Computed values

MnAu3Zn4 (I4/mmm) / DFT (r2SCAN) / number of 3d electrons per manganese atom in filled states: 5.7 / manganese 3d band centre (filled states only, Fermi level at zero): -3.57 eV / number of 5d electrons per gold atom in filled states: 9.8 / gold 5d band centre (filled states only, Fermi level at zero): -5.31 eV / number of 3d electrons per zinc atom in filled states: 10 / zinc 3d band centre (filled states only, Fermi level at zero): -7.94 eV
Pd3Se (Immm) / DFT (r2SCAN) / number of 4d electrons per palladium atom in filled states: 9.3 / palladium 4d band centre (filled states only, Fermi level at zero): -2.56 eV / number of 4p electrons per selenium atom in filled states: 4.1 / selenium 4p band centre (filled states only, Fermi level at zero): -5.34 eV
GaZn2Ir4Ge (P4/mmm) / DFT (r2SCAN) / number of 4p electrons per gallium atom in filled states: 2.5 / gallium 4p band centre (filled states only, Fermi level at zero): -5.14 eV / number of 4s electrons per germanium atom in filled states: 1.4 / germanium 4s band centre (filled states only, Fermi level at zero): -10.72 eV / number of 4p electrons per germanium atom in filled states: 2.9 / germanium 4p band centre (filled states only, Fermi level at zero): -5.73 eV
Bi2MoSc6 (P-62m) / DFT (r2SCAN) / number of 3d electrons per scandium atom in filled states: 1.8 / scandium 3d band centre (filled states only, Fermi level at zero): -1.41 eV / number of 4d electrons per molybdenum atom in filled states: 5.7 / molybdenum 4d band centre (filled states only, Fermi level at zero): -1.47 eV / number of 6s electrons per bismuth atom in filled states: 1.7 / bismuth 6s band centre (filled states only, Fermi level at zero): -11.45 eV
Y7Te (Cmcm) / DFT (r2SCAN) / number of 4d electrons per yttrium atom in filled states: 2.1 / yttrium 4d band centre (filled states only, Fermi level at zero): -0.98 eV / number of 5s electrons per tellurium atom in filled states: 1.6 / tellurium 5s band centre (filled states only, Fermi level at zero): -12.56 eV / number of 5p electrons per tellurium atom in filled states: 4.5 / tellurium 5p band centre (filled states only, Fermi level at zero): -4.38 eV
AlGaCo (Pnma) / DFT (r2SCAN) / number of 3p electrons per aluminum atom in filled states: 2.0 / aluminum 3p band centre (filled states only, Fermi level at zero): -3.87 eV
Al3AuZr3Si2 (P-62m) / DFT (r2SCAN) / number of 4d electrons per zirconium atom in filled states: 3.3 / zirconium 4d band centre (filled states only, Fermi level at zero): -2.34 eV / number of 5d electrons per gold atom in filled states: 9.5 / gold 5d band centre (filled states only, Fermi level at zero): -6.57 eV / number of 3p electrons per aluminum atom in filled states: 2.3 / aluminum 3p band centre (filled states only, Fermi level at zero): -4.04 eV
Pd9GaSn2 (P4/mmm) / DFT (r2SCAN) / number of 4d electrons per palladium atom in filled states: 9.3 / palladium 4d band centre (filled states only, Fermi level at zero): -2.65 eV / number of 4s electrons per gallium atom in filled states: 1.2 / gallium 4s band centre (filled states only, Fermi level at zero): -6.23 eV / number of 4p electrons per gallium atom in filled states: 1.9 / gallium 4p band centre (filled states only, Fermi level at zero): -3.76 eV
SrAgGa2Si (Imm2) / DFT (r2SCAN) / number of 4d electrons per silver atom in filled states: 9.8 / silver 4d band centre (filled states only, Fermi level at zero): -5.47 eV / number of 4s electrons per gallium atom in filled states: 1.2 / gallium 4s band centre (filled states only, Fermi level at zero): -6.90 eV / number of 4p electrons per gallium atom in filled states: 2.4 / gallium 4p band centre (filled states only, Fermi level at zero): -3.39 eV
NbTi4S8 (R-3m) / DFT (r2SCAN) / number of 3d electrons per titanium atom in filled states: 2.8 / titanium 3d band centre (filled states only, Fermi level at zero): -3.44 eV / number of 4d electrons per niobium atom in filled states: 4.1 / number of 3p electrons per sulfur atom in filled states: 4.6 / sulfur 3p band centre (filled states only, Fermi level at zero): -4.26 eV
Ba6AsS4 (Cmcm) / r²SCAN+rVV10 / number of 3p electrons per sulfur atom in filled states: 5.5 / sulfur 3p band centre (filled states only, Fermi level at zero): -3.56 eV
Sc3Cu2RbTe6 (C2/m) / r²SCAN+rVV10 / number of 5s electrons per tellurium atom in filled states: 1.8 / occupied Te 5s band center relative to the valence band maximum: -11.45 eV / number of 5p electrons per tellurium atom in filled states: 4.7 / occupied Te 5p band center relative to the valence band maximum: -3.01 eV
C10H16N2O4 (P21) / r²SCAN+rVV10 / number of 2p electrons per nitrogen atom in filled states: 2.6 / occupied N 2p band center relative to the valence band maximum: -7.39 eV
Fe4TiZr2As4 (Pm) / DFT (r2SCAN) / number of 4s electrons per arsenic atom in filled states: 1.6 / arsenic 4s band centre (filled states only, Fermi level at zero): -12.13 eV / number of 4p electrons per arsenic atom in filled states: 3.9 / arsenic 4p band centre (filled states only, Fermi level at zero): -4.25 eV
C15H15FN4O4 (P-1) / r²SCAN+rVV10 / number of 2p electrons per carbon atom in filled states: 2.6 / occupied C 2p band center relative to the valence band maximum: -5.38 eV / number of 1s electrons per hydrogen atom in filled states: 0.6 / occupied H 1s band center relative to the valence band maximum: -5.70 eV / number of 2p electrons per oxygen atom in filled states: 4.7 / occupied O 2p band center relative to the valence band maximum: -3.49 eV
Bi2BaF8 (C2/m) / DFT (r2SCAN) / number of 2p electrons per fluorine atom in filled states: 5.7 / occupied F 2p band center relative to the valence band maximum: -2.79 eV